Computed values

At the SCAN level, C1 N1 Nb1 Ti1 (#160) shows a density of states within about 0.2 eV of the Fermi level of 0.337 states/eV per atom and a mean Fermi velocity of 6.378 10⁵ m/s.
According to PBE+D3(BJ), Al4 C2 Sn1 (#160) (at a pressure of 4 GPa) has a density of states within about 0.2 eV of the Fermi level of 0.225 states/eV per atom.